First-principles data

* Mg2HfGeO6 (R3), R3 order with 23% unlike pairs: DFT (PBEsol) relative energy taking the R3 atomic ordering with 46% unlike-species pairs as zero 61.94 meV per atom